Simulation summary

Calculations on a free-standing (101) film of 12 cation layers cut from polar orthorhombic (Pca21) Hf0.5Zr0.5O2 (polar axis c, Hf and Zr in alternate planes, with 1 × (F⁻ added on the positive face and O replaced by F on the negative face) per 37 Å² cell) with r2SCAN+rVV10 (remark: not checked against measurements; the bare film is only metastable) yield an E(modified film + released H2O) − E(bare film + consumed HF), per pair of charges added to the faces of -4.825 eV and a change in ionization potential relative to the bare film (from the bulk VBM, averaged over both surfaces) of 0.50 eV.